First-principles data

1. monoclinic hafnium oxide, La_Hf defect, net spin 3 μB at charge +2 and 2 μB at charge +1: HSE06 (remark: the same atoms are lower as another defect; the host also self-traps holes; such energies were too low in their lab check) vertical photoionization energy (hole release from charge +2) 1.49 eV